Calculated properties

Formula & Symmetry & Case & Theory & Result \\
\hline
CsCl-type LiAu & Pm-3m, cubic & - & r2SCAN & D(E) averaged from about 0.2 eV below to about 0.2 eV above EF 0.222 states/eV per atom; mean Fermi speed 11.78 10⁵ m/s \\
Mn2HgSi & P4/mmm & - & PBE & formation energy 0.06 eV/atom \\
Ti2PtZn & P4mm & - & PBE & lattice parameter a 3.230 angstrom; c 6.051 angstrom; ρ 9.370 g/cc; average distance from each atom to its closest neighbor 2.707 angstrom \\
ScSbTe3 & - & 2D form & PBEsol & calculated band gap 0.48 eV \\